Calculated properties

At the HISS level, missing oxygen atom in amorphous In-Ge oxide with an In-to-Ge atomic ratio of 5:1 (mean over sites) (remark: a learned potential made the glass; leaves out levels buried in the valence band, so may be too shallow; some of its traps are shallow in r2SCAN, and may ionise in a larger cell) shows a filled Kohn-Sham defect level relative to the conduction band minimum (charge 0) of -1.60 eV.